At the DFT (PBEsol) level, GeSi9 (Cm) (-1% uniaxial deformation along [010]) shows a mean atomic volume of 20.2 Å³/atom.
At the MACE-MPA-0 (machine-learned potential) level, SrPbHf2O6 (Pmm2) (+1.5% equibiaxial strain in (001)) shows a mean atomic volume of 14.7 Å³/atom.
At the PBE+U level, RbMnHfF7 (Cmcm) shows a mean atomic volume of 15.7 Å³/atom.
At the DFT (PBEsol) level, Na2PdC2 (P-3m1) (under 5 GPa pressure) shows a mean atomic volume of 15.9 Å³/atom.
At the DFT (PBE) level, Pt3NiSi4 (R3) shows a mean atomic volume of 14.5 Å³/atom.
According to DFT-LDA, TiWO5 (Amm2) (-0.75% equibiaxial strain in (100)) has a mean atomic volume of 12.5 Å³/atom.
At the rVV10 level, Sn3Si4C3Ge4 (R3m) (at 2 GPa) shows a mean atomic volume of 18.6 Å³/atom.
According to DFT-LDA, AlB2P3 (Cmcm) has a mean atomic volume of 17.2 Å³/atom.